DFT results

According to HSE, LiLa₂CuO₂Se₂ in P-4m2 has a calculated minimum direct band gap of 3.068 eV and an orientationally averaged effective hole mass (harmonic average) of 0.611 m_e.